Computed values

| formula | space group | system | method | remark | work function φ [eV] |
|---|---|---|---|---|---|
| Nb2PtS6 | - | V_Nb^× in a sheet, 27-site supercell | MS-B86bl | - | 5.0 |
| GaIn2SeTe2(1 0 0) slab | I4mm | d_slab = 6.3 Å | DFT (LDA) | - | 4.8 |
| Hf2RuTa(1 1 0) slab | P4/mmm | d_slab = 9.1 Å | DFT-HSE06 | - | 4.3 |
| CoCr2(0 0 1) slab | I4/mmm | d_slab = 11.1 Å | DFT-HSE06 | doubtful | 5.0 |
| IrScTi(10-10) slab | P-62m | d_slab = 15.0 Å | DFT-HSE06 | - | 3.3 |
| Ca2GaIr2(1 0 0) slab | Immm | d_slab = 6.0 Å | DFT (LDA) | - | 4.0 |
| N5Nb4(1 1 0) slab | I4/m | d_slab = 9.7 Å | DFT-HSE06 | doubtful | 3.4 |
| AsBiLaNi2(1 0 0) slab | P4/nmm | d_slab = 6.6 Å | DFT-HSE06 | doubtful: the cells may differ in a second way, such as a distortion that only some of them made, so their differences needn't come from the stated change | 3.9 |